DFT results

* diffusion of the Ru self-interstitial along the Σ5 (210)[001] symmetric tilt grain boundary in CsCl-type RuAl: r²SCAN (remark: not checked against measurements; the defect's lowest form includes an antisite, and might come apart) defect segregation energy, E_seg, from the RuAl bulk to the boundary (negative for attraction) -2.63 eV